Computed values

| Crystal | Space group | Theory | ρ × λ (worst axis) [×10⁻¹⁶ Ω m²] |
|---|---|---|---|
| Ca3Ag4Sn7 | C2/m | DFT-r2SCAN | 38.4 |